DFT results

Interstitial F next to interstitial F in 4H-SiC (P63mc) (4H polytype, charge -1, spin 1/2, about Cs symmetry, nucleus: Si with 4 C at 1.85 to 1.89 Å, 4.36 Å from the atom with the most spin, mean of 2 alike) was studied in HSE06 (remark: this charge is never the stable one), where its N↑ − N↓ in the atom's Voronoi cell equals 0.011 electrons, its s-orbital spin population in the atom's PAW sphere equals 0.002 electrons, its PAW-sphere p spin population of the atom equals 0.006 electrons and its atomic d spin population ρd (PAW sphere) equals 0.001 electrons.

Within PBEsol on HSE06 geometries, a nearest-neighbor Si_Hf–N_O pair in baddeleyite-type HfO2 (charge 0, spin 1/2, on the O site with 4 Hf at a mean 2.20 Å, about C1 symmetry, nucleus: Hf with 6 O at 2.01 to 2.30 Å and 1 N at 2.38 Å, 2.38 Å from the atom with the most spin) (remark: this charge is never the stable one) is found to have a N↑ − N↓ in the atom's Voronoi cell of 0.003 electrons.

A nearest-neighbor Sn_Si–Ga_Si pair in c-Si (charge 0, spin 1/2, about C3v symmetry, nucleus: Ga with 3 Si at 2.36 to 2.37 Å and 1 Sn at 2.66 Å, part of the defect, 2.66 Å from the atom with the most spin) was studied in DD-PBE0 on HSE06 geometries (remark: probably depends on the cell's size), where its N↑ − N↓ in the atom's Voronoi cell equals 0.106 electrons.

V_Si in zinc-blende Si0.5Ge0.5 (F-43m, No. 216) (an ordered alloy, charge -3, spin 1/2, about C2v symmetry, nucleus: Si with 4 Ge at 2.40 to 2.44 Å, 4.47 Å from the atom with the most spin, mean of 4 alike) was studied in PBEsol on HSE06 geometries, where its N↑ − N↓ in the atom's Voronoi cell equals 0.010 electrons.

Within PBEsol on HSE06 geometries, a vacancy of Ga next to a vacancy of O in InGaZnO4 (P2/m) (Ga and Zn ordered in rows, charge 0, spin 1/2, on the O site with 2 Ga and 2 Zn at a mean 1.99 Å, about C1 symmetry, nucleus: Ga with 5 O at 1.87 to 2.17 Å, 1.88 Å from the atom with the most spin) is found to have a N↑ − N↓ in the atom's Voronoi cell of -0.007 electrons.

Within PBEsol on HSE06 geometries, V_Sn in cassiterite (SnO2) (charge -3, spin 1/2, about C1 symmetry, nucleus: Sn with 6 O at 1.94 to 2.10 Å, 4.74 Å from the atom with the most spin) is found to have a N↑ − N↓ in the atom's Voronoi cell of 0.000 electrons.

Within r2SCAN on HSE06 geometries, N_i in c-In2O3 (charge 0, spin 1/2, about C1 symmetry, nucleus: In with 5 O at 2.11 to 2.21 Å and 1 N at 2.40 Å, 2.4 Å from the atom with the most spin) is found to have a N↑ − N↓ in the atom's Voronoi cell of 0.028 electrons.

Within PBEsol on HSE06 geometries, N on Al's site in wurtzite AlN (P63mc) (charge +1, spin 1/2, about Cs symmetry, nucleus: Al with 4 N at 1.86 to 2.11 Å, 3.12 Å from the atom with the most spin) is found to have a N↑ − N↓ in the atom's Voronoi cell of 0.018 electrons.

Within r2SCAN on HSE06 geometries, a nearest-neighbor V_N–Si_N pair in beta-Si3N4 (charge -3, spin 1/2, on the N site with 3 Si at a mean 1.74 Å and the N site with 3 Si at a mean 1.74 Å, about C1 symmetry, nucleus: Si with 3 Si at 2.18 to 2.20 Å, part of the defect, 3.39 Å from the atom with the most spin) is found to have a N↑ − N↓ in the atom's Voronoi cell of 0.038 electrons.

Within r2SCAN on HSE06 geometries, Al on Hf's site next to a vacancy of O in HfZrO4 (Pc) (polar orthorhombic phase, Hf and Zr in alternate (001) planes, charge +2, spin 1/2, on the O site with 2 Hf and 2 Zr at a mean 2.19 Å, about C1 symmetry, nucleus: Hf with 7 O at 2.04 to 2.50 Å, 2.5 Å from the atom with the most spin) is found to have a N↑ − N↓ in the atom's Voronoi cell of -0.005 electrons.

Within PBEsol on HSE06 geometries, interstitial F next to interstitial H in monoclinic ZrO2 (P21/c) (charge -1, spin 1/2, about C1 symmetry, nucleus: Zr with 7 O at 2.06 to 2.28 Å, 3.34 Å from the atom with the most spin) (remark: this charge is never the stable one) is found to have a N↑ − N↓ in the atom's Voronoi cell of 0.043 electrons.

A nearest-neighbor Sn_Si–C_Si pair in quartz (SiO2) (P3221, No. 154) (charge +1, spin 1/2, about C1 symmetry, nucleus: Si with 4 O at 1.61 to 1.62 Å, 4.16 Å from the atom with the most spin) was studied in DD-PBE0 on HSE06 geometries, where its N↑ − N↓ in the atom's Voronoi cell equals 0.000 electrons.

Within DD-PBE0 on HSE06 geometries, Pt_Zn in wurtzite ZnO (P63mc, No. 186) (charge +1, spin 1/2, about Cs symmetry, nucleus: Pt with 5 O at 2.03 to 2.21 Å, part of the defect and with the most spin) is found to have a N↑ − N↓ in the atom's Voronoi cell of 0.598 electrons.